OH-terminated α-cristobalite SiO₂(101) bearing 4.9 single Si–OH groups per square nanometer, surface O atom (bonded to Si, and to Hf of the adsorbate; 0.4 Å below the adsorbate-free surface's top heavy atom) beside the adsorbed product of the step O-Hf(NEtMe)3* + O → O-HfO(NEtMe)2* + NEtMe (earlier: Hf(NEtMe)4 binds at O-H and loses NEtMe as HNEtMe), surface concentration Γ = 0.61 nm⁻² / r²SCAN+rVV10 (remark: the product may have lower forms) / d(O–Si) 1.60 Å / r(O_surf–Hf_ads) 2.00 Å